Formula, System, Theory, Remark, IR intensity per cell from the dynamic dipole normal to the surface [km/mol]
α-cristobalite SiO2(101) surface with 4.9 single silanol groups per nm², "band of the Si-O stretch of O bonded to Hf and Si (mixed with the Hf-O stretch of O bonded to Hf and Si; one mode per cell) at the reacting site after the step O-HfBr3* + H → O-HfBr2* + HBr (earlier: HfBr4 binds at O-H and loses Br as HBr), 1.6 nm² supercell", rev-vdW-DF2, not checked against measurements; the product may have lower forms, 280